With MS2, we obtain for HNa<sub>3</sub>Se (space group No. 221) a volume of 18 Å³/atom.

With r2SCAN, we obtain for LaAu2Zn2 (space group I4/mmm) a lattice constant a of 4.153 Å, a lattice constant c of 12.09 Å, a density of 10.56 g/cm³ and a mean distance to the nearest neighbour of 2.755 Å.